r2SCAN run on Cu₂AuAl₂ (C2/m, #12) finished: interband part of Im ε(ω) at a photon energy of 3 eV = 12, interband part of Im ε(ω) at a photon energy of 5 eV = 6.3
r2SCAN run on Y₃Ru₂Au (P4/mmm, #123) finished: interband part of Im ε(ω) at a photon energy of 3 eV = 9.8, interband part of Im ε(ω) at a photon energy of 5 eV = 8.7